Computed values

ZrLi<sub>2</sub>KCsTe<sub>4</sub> in P2, #3 by DFT-r2SCAN (remark: doubtful) => electron effective mass 1.19 m_e
ZrGe2O6 in P-31m by r2SCAN+D3(BJ) => static dielectric constant 19.9
CdPt<sub>5</sub>P in P4/mmm, #123 by DFT-r2SCAN => density of states within about 0.2 eV of the Fermi level 0.398 states/eV per atom
Zr<sub>2</sub>N in P4<sub>2</sub>/mnm, #136 by DFT-PBEsol => resistivity at 300 K 22.6 μΩ cm
Mg2Mn3O8 in P63mc by DFT-r2SCAN (remark: doubtful: the cells may differ in a second way, such as a distortion that only some of them made, so their differences needn't come from the stated change) => volume 10.1 Å³/atom
InAgCa<sub>2</sub> in P4/mmm, #123 by HSEsol => density of states within about 0.2 eV of the Fermi level 0.595 states/eV per atom
GaCu<sub>2</sub>Pt<sub>2</sub>Ni in P2/m, #10 by DFT-r2SCAN => mean distance from Pt to its 12 nearest neighbours 2.651 Å
Sn2WMoSe8 in P3m1 by DFT-HSE06 => computed band gap 0.00 eV